Simulation summary

- CaPbSe2 [#166]: r²SCAN dE_g/dT near 300 K (fixed lattice, r2SCAN phonons) -0.325 meV/K
- YSbO4 [P2/c]: r²SCAN dE_g/dT near 300 K (fixed lattice, r2SCAN phonons) -0.929 meV/K